Computed values

triclinic SrAsS3 (#1) by r2SCAN+rVV10 => n-type DOS effective mass 1.9 m_0, N_c at room temperature 6.3e+19 cm^-3, gap to the next-higher conduction band 0.38 eV, hole effective mass 3.3 m_0, DOS effective mass m*_DOS (holes) 7.6 m_0, effective density of states in the valence band at room temperature 5.2e+20 cm^-3
monoclinic Cs3ScNp2Te6 (#12) by r2SCAN+rVV10 => n-type DOS effective mass 0.80 m_0, N_c at room temperature 1.8e+19 cm^-3, energy distance to the next-lowest conduction band with the same spin orientation 0.21 eV, ΔE from CBM to opposite-spin CBM 0.24 eV, hole effective mass 0.69 m_0, DOS effective mass m*_DOS (holes) 0.54 m_0
monoclinic Tl2Ag2PuTe4 (#12) by r2SCAN+rVV10 => n-type DOS effective mass 4.6 m_0, N_c at room temperature 2.5e+20 cm^-3, energy distance to the next-lowest conduction band with the same spin orientation 0.01 eV, hole effective mass 0.92 m_0, DOS effective mass m*_DOS (holes) 1.5 m_0, effective density of states in the valence band at room temperature 4.7e+19 cm^-3
monoclinic Ag2Ga2TeSe3 (#5) by r2SCAN+rVV10 => n-type DOS effective mass 0.098 m_0, N_c at room temperature 7.7e+17 cm^-3, gap to the next-higher conduction band 1.63 eV, hole effective mass 0.48 m_0, DOS effective mass m*_DOS (holes) 0.56 m_0, effective density of states in the valence band at room temperature 1.1e+19 cm^-3
tetragonal Y2IrO6 (#136) by DFT-r2SCAN => n-type DOS effective mass 4.3 m_0, N_c at room temperature 2.3e+20 cm^-3, energy distance to the next-lowest conduction band with the same spin orientation 0.00 eV, hole effective mass 2.0 m_0, DOS effective mass m*_DOS (holes) 2.1 m_0, effective density of states in the valence band at room temperature 7.6e+19 cm^-3
tetragonal NaCuPS4 (#140) by DFT-r2SCAN => n-type DOS effective mass 5.1 m_0, N_c at room temperature 2.9e+20 cm^-3, energy distance to the next-lowest conduction band with the same spin orientation 0.00 eV, hole effective mass 0.77 m_0, DOS effective mass m*_DOS (holes) 3.6 m_0, effective density of states in the valence band at room temperature 1.7e+20 cm^-3
orthorhombic Ca2GeSe4 (#62) by r2SCAN+rVV10 => n-type DOS effective mass 1.8 m_0, N_c at room temperature 6.1e+19 cm^-3, gap to the next-higher conduction band 0.00 eV, hole effective mass 1.4 m_0, DOS effective mass m*_DOS (holes) 2.4 m_0, effective density of states in the valence band at room temperature 9.4e+19 cm^-3
monoclinic Rb2AcUTe4 (#10) by r2SCAN+rVV10 => n-type DOS effective mass 0.46 m_0, N_c at room temperature 7.8e+18 cm^-3, energy distance to the next-lowest conduction band with the same spin orientation 0.03 eV, ΔE from CBM to opposite-spin CBM 0.24 eV, hole effective mass 4.6 m_0, DOS effective mass m*_DOS (holes) 2.6 m_0